Calculated properties

Formula & Symmetry & Case & Theory & Remark & Magnetization M [Bohr magnetons per atom] \\
\hline
Hf3VS2Se6 & P3m1 & - & rev-vdW-DF2 & - & 0.09 \\
HfCrAl$_6$ & P4/mmm, #123 & - & DFT-PBEsol & - & 0.19 \\
CsKVF$_2$Br$_4$ & I$\bar{4}$m2, #119 & - & DFT-HSE06 & - & 0.11 \\
Fe$_2$RhCo$_2$NiGa$_2$ & P$\bar{4}$m2, #115 & - & vdW-DF-cx & - & 1.11 \\
CoCr2Se4 & C2/m & -1.5% biaxial strain in the (001) plane & PBEsol+SOC & - & 0.82 \\
CoPt$_4$Zn & P4/mmm, #123 & - & DFT-HSE06 & - & 0.43 \\
IrCo4Ni & P3m1 & - & DFT-PBEsol & - & 1.25 \\
UNiSb2 & P4/nmm & - & PBEsol+SOC & not the ground state & 0.32 \\